Computed values

The (110) surface of AgInCr4Se8 (F-43m) (ending in half a plane of Se over Cr) was studied in r2SCAN, where its electron work function equals 4.62 eV.
Within r2SCAN, Co₃SnB(1 1 1) (Pm3̄m, cubic) (outermost layer a half-occupied layer of B, subsurface Co₃Sn) is found to have an electron work function of 4.70 eV.
When TiN (Fm-3m) is measured, the work function is 3.75 eV. rock-salt titanium nitride(1 1 0) (Fm3̄m, cubic) (outermost layer a half-occupied layer of TiN, subsurface TiN) was studied in r2SCAN, where its electron work function equals 2.82 eV.
Within r2SCAN, the (110) surface of Cr3Co (Pm-3n) (ending in Cr over Co) is found to have an electron work function of 3.89 eV.
Within r2SCAN, the (100) surface of BaBiO3 (Pm-3m) (ending in BaO over BiO2) is found to have an electron work function of 2.41 eV.
Ru₂Zn₃Sn₂(1 0 1) (Pnma, orthorhombic) (outermost layer Sn, subsurface Ru and 2 Zn) was studied in r2SCAN, where its electron work function equals 4.44 eV.
DyNiP(0001) (P6₃/mmc, hexagonal) (outermost layer Dy, subsurface Ni) was studied in r2SCAN, where its electron work function equals 3.87 eV.
RhSn₄(0001) (P3₁21, trigonal) (outermost layer Sn, subsurface Rh) was studied in r2SCAN, where its electron work function equals 4.41 eV.
Within r2SCAN, BaPtP(1 1 1) (P2₁3, cubic) (outermost layer a half-occupied layer of Ba, subsurface Pt) is found to have an electron work function of 3.12 eV.
MnTa₄S₈(0001) (P6₃/mmc, hexagonal) (outermost layer a half-occupied layer of Mn, subsurface 4 S) was studied in r2SCAN, where its electron work function equals 4.27 eV.
YCuAgIn(1 1 0) (F4̄3m, cubic) (outermost layer YCuAgIn, subsurface YCuAgIn) was studied in r2SCAN, where its electron work function equals 3.79 eV.
Within r2SCAN, the (101) surface of SrCaPd2Zn (Imm2) (ending in Sr over 2 Pd) is found to have an electron work function of 2.13 eV.
Within r2SCAN, weberite-type Ag₂Te₂O₇(1 1 0) (outermost layer O, subsurface O and 2 O) is found to have an electron work function of 6.89 eV.
Within r2SCAN, hexavanadium tridecaoxide(1 0 0) (C2/m, monoclinic) (outermost layer a half-occupied layer of O, subsurface O and V) is found to have an electron work function of 5.57 eV.
The (110) surface of B2 ScAg (Pm-3m) (ending in ScAg over ScAg) was studied in r2SCAN, where its electron work function equals 3.66 eV.
Sr₂CoO₄(1 0 1) (I4/mmm, tetragonal) (outermost layer a half-occupied layer of O, subsurface Sr) was studied in r2SCAN, where its electron work function equals 3.06 eV.
ThFe₂Al₁₀(1 1 0) (Cmcm, orthorhombic) (outermost layer a half-occupied layer of Al, subsurface 3 Al) was studied in r2SCAN, where its electron work function equals 4.37 eV.
Within r2SCAN, Sc₆Ru₇Al₁₆(1 1 0) (Fm3̄m, cubic) (outermost layer a half-occupied layer of Al, subsurface 2 Sc) is found to have an electron work function of 4.10 eV.
Within r2SCAN, LaNi₂Al₃(1 0 0) (Cmcm, orthorhombic) (outermost layer LaAl, subsurface NiAl) is found to have an electron work function of 3.26 eV.
Within r2SCAN, Tb₂Mo₃Si₄(0 0 1) (P2₁/c, monoclinic) (outermost layer Mo, subsurface Tb) is found to have an electron work function of 3.48 eV.
SrRu₃O₉(0 2 1) (P2₁/m, monoclinic) (outermost layer a half-occupied layer of O, subsurface O, O, Ru₂O, 3 O, O, SrO, 2 Ru, SrO, O, 3 O, Ru₂O, O, O, 2 O and O) was studied in r2SCAN, where its electron work function equals 5.81 eV.
Gd₂Mo₂C₃(3 1 1̄) (C2/m, monoclinic) (outermost layer Mo, subsurface Gd₂C₃) was studied in r2SCAN, where its electron work function equals 3.51 eV.
The (100) surface of Sc6Zr2O (C2/m) (ending in Zr over Sc) was studied in r2SCAN, where its electron work function equals 3.40 eV.
MgPd₄Cu₃(1 0 1) (P4/mmm, tetragonal) (outermost layer a half-occupied layer of Pd, subsurface 2 Cu, 2 Pd and MgCu) was studied in r2SCAN, where its electron work function equals 4.67 eV.